hexagonal GaN(11-20) on top of rhombohedral Fe2O3(01-12); r2SCAN+rVV10 with HSE06 band edges; VBO (GaN − Fe2O3): 0.369 eV; CBO (GaN − Fe2O3): 0.125 eV